Simulation summary

tetragonal NiNd2Sb4 (space group P-4m2) by GGA-PBEsol → energy to promote an f electron to empty band states (Hubbard-I limit) 5.1 eV
monoclinic Nb2Ce5O12 (space group C2/m) by GGA-PBEsol → energy to promote an f electron to empty band states (Hubbard-I limit) 3.0 eV
orthorhombic Zn3Pr2Ge6 (space group Cmcm) by GGA-PBEsol → energy to promote an f electron to empty band states (Hubbard-I limit) 4.0 eV